Simulation summary

AgPd2Sc2 in P4/mbm, #127, neutral Sc(Ag) center, 30-atom host supercell, chemical potentials taken from the elemental phases by optB88-vdW (remark: doubtful: it includes the strain energy of another functional's geometry) -> formation energy -0.4 eV
Mo3TiS7Se in Pm, #6, neutral V(S) center (site 7 of 7), 24-atom host supercell, chemical potentials taken from the elemental phases by HSE06+D3(BJ) (remark: doubtful: it includes the strain energy of another functional's geometry) -> formation energy 4.0 eV
HfBa2S4 in P21/m, #11, neutral Hf(Ba) center (6-fold site), 28-atom host supercell, chemical potentials taken from the elemental phases by LDA (remark: doubtful: it includes the strain energy of another functional's geometry) -> formation energy 4.2 eV
Li2TeCl6 in P-31m, neutral Li vacancy, 27-atom cell, from the pure elements by LDA (remark: doubtful: it includes the strain energy of another functional's geometry) -> formation energy 4.4 eV
Ga4Zn2Ta in I4/mmm, #139, neutral V(Ta) center, 28-atom host supercell, chemical potentials taken from the elemental phases by PBEsol (remark: doubtful) -> formation energy 0.9 eV
Ga6PAs4Sb in Cm, neutral P-on-As antisite (site 2 of 4), 36-atom cell, from the pure elements by LDA (remark: doubtful: it includes the strain energy of another functional's geometry) -> formation energy -0.1 eV
CoV3Ta2 in R-3m, #166, neutral N(i) center, 24-atom host supercell, chemical potentials taken from the elemental phases by HSE06 (remark: doubtful: it includes the strain energy of another functional's geometry) -> formation energy -0.9 eV
HfTaNbC3 in P4mm, neutral Hf vacancy (site 1 of 2), 48-atom cell, from the pure elements by r²SCAN+SOC (remark: doubtful: it includes the strain energy of another functional's geometry) -> formation energy 7.0 eV
Cd5HgS4Te2 in P1, neutral Hg-on-Te antisite (next to 3 Cd and 1 Hg), 24-atom cell, from the pure elements by PBEsol -> formation energy 1.7 eV
Ni3ZrGe2 in P63/mmc, #194, neutral V(Zr) center, 36-atom host supercell, chemical potentials taken from the elemental phases by PBEsol -> formation energy 3.6 eV
ZnNiAs in F-43m, #216, neutral Ni(As) center, 24-atom host supercell, chemical potentials taken from the elemental phases by r2SCAN -> formation energy 1.7 eV
AlGaS2Se in Cm, #8, neutral V(S) center (2-fold site), 30-atom host supercell, chemical potentials taken from the elemental phases by LDA (remark: doubtful: it includes the strain energy of another functional's geometry) -> formation energy 2.2 eV